Calculated properties

CuGaCl4 (P-42c) was studied in HSE06 hybrid DFT, where its calculated Eg^dir equals 3.82 eV.